Computed values

In<sub>2</sub>O<sub>3</sub> in the amorphous phase, O atom (bonded to 4 In; 3.12 Å from the defect) at interstitial H (charge +1; as a hydroxyl; nearest metals In at 2.4 Å, In at 2.7 Å, In at 2.7 Å, In at 2.8 Å and In at 2.8 Å) / DFT-r2SCAN (remark: such values missed their lab check; a learned potential made the glass) / ¹⁷O quadrupole coupling C_Q (eQV_zz/h) -1.17 MHz / electric-field-gradient (EFG) asymmetry η 0.54
monoclinic HfO<sub>2</sub>(-111) hydroxylated to 2.3 terminal OH/nm² and 2.3 bridging OH/nm², reaction O-H* + Si2H6 → O-SiH3* + SiH4 (first ligand exchange), simulation box cross-sectional area: 1.31 nm2 / r²SCAN+rVV10 (remark: not checked against measurements) / ΔE<sub>ads</sub> of the pre-reaction complex (negative when bound) -0.74 eV / reaction energy with reactants and products at infinite separation -1.23 eV / E(separated products) − E(separated reactants) at the best site found -1.35 eV / reaction energy ΔE<sub>r</sub> before product desorption, referenced to the separated reactants -1.67 eV / desorption energy of the gaseous byproduct 0.44 eV
Si dangling bond backed by two Si and one O near the SiO<sub>2</sub>/Si<sub>0.75</sub>Ge<sub>0.25</sub>(001) interface, with the Si<sub>0.75</sub>Ge<sub>0.25</sub> strained to Si, 0.7 Å into the Si0.75Ge0.25 from interface 2, total charge 0, reaction: Si• + H2 → Si-H + H / DFT-HSE06 (remark: one path at one site in one model; this method missed its lab check) / asymptotic reaction energy (separated reactants to separated products) 1.20 eV
aqueous conversion of [Co(C3H3O4)(H2O)5]²⁺ (octahedral, singlet, ligand bound by 1 carboxyl O, protonated at carboxyl O) to [Co(C3H3O4)(H2O)4]²⁺ (octahedral, singlet, ligand bound by 2 carboxyl O, protonated at carboxyl O), balanced by liquid water; ligand, in any protonation state: malonate / LC-ωPBE-D3(BJ)/SMD//B3LYP-D4 with no outer waters (remark: not checked against measurements) / standard free energy change ΔG° at 25 °C -1.9 kJ mol⁻¹
Si vacancy with added 4 H near the interface of SiO2 on the polar faces of 4H-SiC, depth 0.7 Å in the 4H-SiC, SiO<sub>2</sub> on Si-face (0001), interface 1 / DFT-r2SCAN (remark: one site in one model; not checked against measurements) / binding energy (positive if bound) relative to 4 separate atoms of interstitial H 7.0 Å into the 4H-SiC (Fermi level at the CBM of 4H-SiC) 9.03 eV
non-crystalline Al<sub>2</sub>O<sub>3</sub> with 7.2 F atoms per square nanometre, ligand transfer F* + NbCl5 → Cl* + NbFCl4, which hands Cl to a top Al atom (originally bonded to 2 O and 2 F), periodic surface cell, 1.11 nm² in area / transition-state theory on r²SCAN+rVV10 (remark: this method missed its lab check on barriers; a higher saddle may lie on the way; one patch of a glass that a learned potential made; the products lie above the transition state; the surface is metastable, as it has a lower form) / log10 k (k in s⁻¹) at 150 °C, starting from the adsorbed state 4.6 / log10 k (k in s⁻¹) at 250 °C, starting from the adsorbed state 6.1 / log10 k (k in s⁻¹) at 350 °C, starting from the adsorbed state 7.2
amorphous In-Ga oxide (In:Ga = 1:5), O atom (bonded to 3 Ga; 3.11 Å from the defect) at an O vacancy (charge 0; the missing O was bonded to 3 Ga; nearest metals Ga at 1.4 Å, Ga at 1.7 Å, Ga at 2.8 Å, Ga at 3.1 Å and Ga at 3.3 Å) / DFT-r2SCAN (remark: such values missed their lab check; a learned potential made the glass; includes a lasting rearrangement of the glass) / ¹⁷O quadrupole coupling C_Q (eQV_zz/h) 5.63 MHz / electric-field-gradient (EFG) asymmetry η 0.41
gas-phase proton-transfer reaction SiBr<sub>4</sub> + (CH<sub>3</sub>)<sub>3</sub>CNH<sub>2</sub> → SiBr<sub>3</sub>NHC(CH<sub>3</sub>)<sub>3</sub> + HBr / transition-state theory with Eckart tunneling on PBE0-D3(BJ)//ωB97X-D3(BJ) (remark: the same calculation in ωB97M-V missed its lab check on rates) / log10 rate constant (cm3 molecule-1 s-1, 100 °C, high-P limit) -20.0 / log10 rate constant (cm3 molecule-1 s-1, 200 °C, high-P limit) -19.1 / log10 rate constant (cm3 molecule-1 s-1, 300 °C, high-P limit) -18.4 / log10 rate constant (cm3 molecule-1 s-1, 400 °C, high-P limit) -18.0
4H-SiC (space group P63mc), Ti on Si's site next to interstitial C, 4H polytype, charge -1, spin 1/2, on the quasi-cubic site of Si, about Cs symmetry, nucleus: Si with 4 C at 1.85 to 1.90 Å, 2.89 Å from the atom with the most spin, mean of 2 alike / DD-PBE0 on HSE06 geometries / ∫(ρ↑ − ρ↓) dV over the atom's Voronoi cell 0.004 electrons
the aqueous oxidation of the Ge-Si bond of GeH2-Si on an edge of a ten-atom cage cut from silicon and capped with H, as on a (100) face, with Si elsewhere (a cluster model of SiGe) by peracetic acid, 3 further explicit waters, etchant at 1 mol/L, multistep oxidation / LC-ωPBE-D3(BJ)/SMD//B3LYP-D4 (remark: this method missed its lab check; the change with temperature is unreliable; ωB97M-V's barriers for Ge and SiGe are far above those from measured etch rates) / log10 of the Eyring rate constant per bond (s⁻¹) at 80 °C and 1 M etchant -8.1
decomposition of HCO* to CH* + O* over silicon-terminated Mo<sub>3</sub>Si(110) with preadsorbed carbon (11.1 atoms/nm²), slab area 1.35 × 10⁻¹⁴ cm² per cell / harmonic transition-state theory on optB88-vdW//rev-vdW-DF2 (remark: the same calculation in rev-vdW-DF2 missed its lab check on clean surfaces' barriers; the surface itself rearranges; the layer rearranges into a lower form than its reference; the layer has a lower arrangement that the search missed; counts from the reactant's rearranged layer; may include a further rebuilding of the surface) / log10 of the rate constant of the forward reaction in s⁻¹ at 200 °C 3.9 / log10 of the rate constant of the forward reaction in s⁻¹ at 300 °C 5.6 / log10 of the rate constant of the forward reaction in s⁻¹ at 400 °C 6.8
atomic aluminum adsorbed on rhodium (211) with aluminum preadsorbed at 5.6 atoms/nm², slab area 1.78 × 10⁻¹⁴ cm² per cell / optB88-vdW//rev-vdW-DF2 (remark: the same calculation in rev-vdW-DF2 missed its lab check on clean surfaces; the clean surface's cell may differ in width) / weakening of adsorption relative to the clean surface (positive if weaker) 0.73 eV
oxidative addition reaction W(CO)<sub>5</sub> + HBr → WHBr(CO)<sub>5</sub> in the gas phase / r²SCAN-D4//ωB97X-D3(BJ) (remark: the same calculation in ωB97M-V missed its lab check on transition metals' reaction enthalpies; the path may end in a higher isomer of the product) / enthalpy change of the reaction at 298 K -104.0 kJ mol⁻¹
gas-phase reaction of Al(CH<sub>3</sub>)<sub>2</sub>Cl with CH<sub>3</sub>C(O)OH to form Al(CH<sub>3</sub>C(O)O)(CH<sub>3</sub>)<sub>2</sub> by proton transfer and HCl elimination / ωB97M-V//ωB97X-D3(BJ) / Eckart tunneling coefficient of the highest-lying transition state at 100 °C 1 / Eckart tunneling coefficient of the highest-lying transition state at 200 °C 1 / Eckart tunneling coefficient of the highest-lying transition state at 300 °C 1 / Eckart tunneling coefficient of the highest-lying transition state at 400 °C 1
clean Co(0001) surface, surface Co atom (bonded to 9 Co, and to 2 C and Ru of the adsorbate; 0.1 Å above the adsorbate-free surface's top heavy atom) beside intact adsorbed (benzene)(1,3-cyclohexadiene)ruthenium, surface concentration Γ = 1.19 nm⁻² / PBEsol ΔSCF on r²SCAN+rVV10 geometries (remark: its lab check passed, but had no case like this; partly dissociated, with a bond stretched by over 18%; about the mean of a spin-split line) / Co 2p3/2 relative binding energy (substrate line set to zero) 0.07 eV
α-cristobalite SiO2(101) with 4.9 single silanols per nm², band of the Si-O stretch of O bonded to Mo and Si (mixed with the symmetric Mo-O stretch of O bonded to Mo; Mo-O stretch of O bonded to Mo and Si; one mode per cell) at the reacting site after the step O-SiMe3* + MoO2Cl2 → O-MoO2Cl* + SiMe3Cl (earlier: SiMe3(NMe2) binds at O-H and loses NMe2 as HNMe2), 1.6 nm² cell / r²SCAN+rVV10 (remark: such values missed their lab check in r2SCAN+rVV10; the product may have lower forms) / ν̃_harm 1058 1/cm / harmonic vibrational frequency upon H-to-D isotopic substitution 1057 1/cm
amorphous MgSiO3, reaction Si-O + H2 → Si-H + H-O of one molecule with one Si-O bond, at one 1.73 Å bond picked as typical, with the attacked Si bonded to 4 O, and the leaving O to 2 Si and 1 Mg at angles of 94° and 158° to the bond / transition-state theory on r²SCAN+rVV10 (remark: not checked against measurements; a learned potential made the glass; other bonds change too; the search is unsure in glasses with a metal; rough, as the saddle's unstable mode wasn't resolved; a higher saddle may lie on the way; no tunnelling or back reaction) / intrinsic rate constant at 400 °C with the molecule in place at the bond (log10 of the value in s⁻¹) 1.9 / log₁₀ of the pseudo-first-order rate constant per bond in s⁻¹, in equilibrium with gas at 1 bar and 400 °C -13.6 / intrinsic rate constant at 900 °C with the molecule in place at the bond (log10 of the value in s⁻¹) 6.7 / log₁₀ of the pseudo-first-order rate constant per bond in s⁻¹, in equilibrium with gas at 1 bar and 900 °C -5.0
Bi/Ru(10-10) (single adatom) / transition-state theory on RPBE with PBEsol's prefactor (remark: the same calculation in r2SCAN+rVV10 missed its lab check on barriers; the program warned about an electronic state; the slab's magnetism may be an artefact) / hopping rate per path in the second easiest direction at 25 °C 0.00022 s⁻¹ / hopping rate per path in the second easiest direction at 100 °C 0.33 s⁻¹ / hopping rate per path in the second easiest direction at 250 °C 1400 s⁻¹ / hopping rate per path in the second easiest direction at 400 °C 140000 s⁻¹
isolated Ir adatom at an Co-alloyed B-type step edge on Ir(111) (Co in alternate edge sites) / RPBE (remark: the same calculation in r2SCAN+rVV10 missed its lab check on barriers; the adatom is metastable, as it's lower once it enters or rearranges the surface; the added element's arrangement is assumed) / energy barrier for adatom hops across the upper terrace 0.361 eV / migration barrier along the step bottom, by hopping 0.753 eV / downhill hopping barrier across the step, from the upper edge 0.580 eV / Ehrlich–Schwoebel barrier for hopping (step-descent saddle energy minus terrace saddle energy) 0.016 eV / step-down diffusion barrier via atomic exchange, relative to the upper-edge site 0.253 eV / step-edge (Ehrlich–Schwoebel) barrier for interlayer exchange, descent saddle minus terrace saddle -0.311 eV
Al(CH3CH(CH2)CH3)3Cl adsorbed on Al/Ru-terminated RuAl(110) / RPBE//rev-vdW-DF2 (remark: the same calculation in rev-vdW-DF2 missed its lab check) / E<sub>form</sub> using solid Al and CH<sub>4</sub>, HCl and H<sub>2</sub> gases as references 9.09 eV
clean h-La<sub>2</sub>O<sub>3</sub>(0001) surface, ordered monolayer of the amine C4H11N (R-NH2 → RNH2*, R = butyl), 2.99 molecules/nm², 2 per cell / BEEF-vdW on rev-vdW-DF2 geometries (remark: not checked against measurements) / per-molecule reaction energy ΔE<sub>r</sub> (from the uncoated surface and gaseous reactant, ΔE<sub>r</sub> < 0 favorable) -0.76 eV
Sb at the Σ17 (530)[001] STGB in bcc Mo, one impurity atom per 0.87 nm² / RPBE (remark: only its sign in r2SCAN was checked against measurements) / Rice-Wang ΔW<sub>sep</sub> per solute, no solute migration to a better surface site after cleavage (< 0 embrittling) -1.49 eV
ZnS (space group F-43m), Cu on Zn's site at the S core of the 30° Shockley partial, Burgers vector 1/6⟨112⟩, line along ⟨110⟩, glide plane (111), core structure: glide set, unreconstructed, one defect per 15.2 Å of line / dielectric-dependent r²SCAN hybrid on r²SCAN geometries (remark: the same calculation in r2SCAN missed its lab check in Si; only the best place tried, as it's hardly bound or is repelled; includes the potential of a charged line, which depends on the cell) / binding energy to the dislocation (positive = attractive) for a mid-gap Fermi level, charge state +1 at the core and -1 in the bulk -0.26 eV
H<sub>3</sub>PO<sub>4</sub>-mediated Ti–O bond scission in the TiO<sub>2</sub> model cluster Ti(OH)<sub>3</sub>-OTi(OH)<sub>3</sub> in water, 4 extra explicit H2O, [etchant] = 1 M, incoming ligand coordinates to the metal first / ωB97M-V/SMD//B3LYP-D4 (remark: this method missed its lab check; a lower path may exist; the metal has fewer neighbors than in many solids, so may react far more easily than its film; the metal may hold too few waters; ωB97M-V's barriers on metals are below measured ones; forms with a further bridge, which can be much lower, were left out) / in vacuo electronic energy contribution to the free energy of activation at 25 °C 94.8 kJ mol⁻¹ / solvation contribution to the Gibbs free energy of activation (implicit solvent, 25 °C) -45.9 kJ mol⁻¹ / zero-point energy contribution to the Gibbs free energy of activation at 25 °C -2.6 kJ mol⁻¹ / thermal enthalpy correction to ΔG‡ (excluding ZPE) at 25 °C -1.1 kJ mol⁻¹ / -TΔS term in the Gibbs free energy barrier at 25 °C 1.3 kJ mol⁻¹
an extra W atom in amorphous GeS2, charge +1, Fermi level at mid-gap, mean over cells' lowest sites / DD-PBE0 on r²SCAN geometries (remark: not checked against measurements; a learned potential made the glass; charge or spin leaves the guest in some cells; the guest binds to a flaw of the glass in some cells; an electronic state is unsure) / solution energy referenced to the isolated W atom -7.88 eV
diamond (carbon), magnesium-boron pair (Mg<sub>C</sub>–B<sub>C</sub>), 0 charge state, slightly distorted from C3v to Cs / RPBE at r²SCAN's lattice / mean B–C distance (defect B to 3 C neighbours) 1.518 Å
Al(CH<sub>3</sub>)I<sub>2</sub> adsorbed on Al/Cu-terminated θ-CuAl<sub>2</sub>(101) / r²SCAN+rVV10//rev-vdW-DF2 (remark: the same calculation in rev-vdW-DF2 missed its lab check on binding energies; some starts fell apart, so it may be short-lived) / ΔG<sub>ads</sub> (harmonic approximation, 200 °C, 10 Pa) -0.52 eV / ΔG<sub>ads</sub> (harmonic approximation, 300 °C, 10 Pa) -0.25 eV / ΔG<sub>ads</sub> (harmonic approximation, 400 °C, 10 Pa) 0.01 eV
Ag/V(110) (single adatom) / RPBE (remark: the same calculation in r2SCAN+rVV10 missed its lab check on barriers; the slab's magnetism may be an artefact) / hopping barrier along the easiest diffusion direction 0.160 eV
H diffusion along the coincidence interface of Ru(0001) with Al-terminated α-Al2O3(0001), 3:1 lattice match, 30° rotation, strains of -1.6% and -1.6% in Al<sub>2</sub>O<sub>3</sub> / DFT-PBEsol (remark: the same calculation in r2SCAN missed its lab check; an idealized interface; some host atoms leave their sites in the lowest form; the cell's two interfaces act on each other across the thin layer) / migration activation energy E<sub>m</sub> of the H interstitial along [2-1-10] 0.45 eV / migration activation energy E<sub>m</sub> of the H interstitial along [01-10] 0.45 eV
Ga<sub>2</sub>O<sub>3</sub> in the amorphous phase, O atom (bonded to 3 Ga; to 4 Ga without the defect; 3.96 Å from the defect) at an O vacancy with one H 2.5 Å away (charge -1; as H on metal; the missing O was bonded to 3 Ga; the metals nearest to the vacant site are Ga at 1.1 Å, Ga at 1.6 Å, Ga at 2.5 Å, Ga at 3.1 Å and Ga at 3.4 Å) / HSE06 on r²SCAN geometries (remark: such values missed their lab check; a learned potential made the glass; metals trap two of the electrons) / ¹⁷O quadrupole coupling C_Q (eQV_zz/h) 3.51 MHz
non-crystalline Ga-Zn oxide of metal composition Ga:Zn = 1:5, O atom (bonded to 1 Ga and 3 Zn; 3.41 Å from the defect) at an O vacancy (charge 0; the missing O was bonded to 1 Ga and 3 Zn; nearest metals Ga at 1.5 Å, Zn at 1.6 Å, Zn at 2.7 Å, Zn at 2.8 Å and Zn at 3.1 Å) / HSE06 on r²SCAN geometries (remark: such values missed their lab check; a learned potential made the glass) / ¹⁷O quadrupole coupling C_Q (eQV_zz/h) 1.72 MHz
non-crystalline Ga-Zn oxide of metal composition Ga:Zn = 5:1, Ga atom (bonded to 4 O at 1.83 to 1.89 Å) (the higher in coupling of 2 such), pristine structure from quench run 3 / DFT-r2SCAN (remark: such values missed their lab check; a learned potential made the glass) / ⁷¹Ga NMR quadrupolar coupling parameter C_Q 23.0 MHz / electric-field-gradient (EFG) asymmetry η 0.21